MACE-MPA-0 (machine-learned potential) gives Si2TiV (#71) (+3% uniaxial strain along [001], other dimensions held) an energy relative to the unstrained cell of 9.393 meV/atom and a uniaxial stress, positive in tension of 6.995 GPa. PET-MAD-S 1.6 (machine-learned potential) gives O4SiSn (#31) (+2.4% biaxial strain in the (001) plane, other dimensions held) an energy relative to the unstrained cell of 19.95 meV/atom and a mean in-plane stress, positive in tension of 12.76 GPa. PET-OMAD-S (machine-learned potential) gives AuIrMo6 (#200) (+3% biaxial strain in the (110) plane) an energy relative to the unstrained cell of 29.04 meV/atom and a mean in-plane stress, positive in tension of 9.898 GPa. Stillinger-Weber (force field) gives Cd2Hg2SeTe3 (#8) (+2.25% shear strain between [100] and [010]) an energy relative to the unstrained cell of 0.898 meV/atom and a shear stress of 0.397 GPa. PET-OMAD-S (machine-learned potential) gives Br3Cl3Cs2Sn2 (#25) (+2.4% biaxial strain in the (001) plane, other dimensions held) an energy relative to the unstrained cell of 5.929 meV/atom and a mean in-plane stress, positive in tension of 0.970 GPa. PET-MAD-S 1.6 (machine-learned potential) predicts that Ni3PtSi4 (#6) (+2.25% shear strain between [100] and [010]) has an energy relative to the unstrained cell of 2.074 meV/atom and a shear stress of 2.333 GPa. PBEsol gives Ga3AlAs4 (P3m1) (+1.5% uniaxial strain along [0001]) an energy relative to the unstrained cell of 2.182 meV/atom and a uniaxial stress, positive in tension of 2.038 GPa. LDA predicts that Bi6SeTe5 (#156) (+1% uniaxial strain along [1-100]) has an energy relative to the unstrained cell of 0.555 meV/atom and a uniaxial stress, positive in tension of 0.553 GPa.